Simulation summary

rhombohedral Cd2BiSbO6 (R-3, rhombohedral); PBEsol; bulk modulus: 140 GPa
triclinic Ga4AlAs2N3 (P1, triclinic); HSE06 (remark: doubtful); harmonic average of the effective mass of holes over crystal directions: 1.359 m0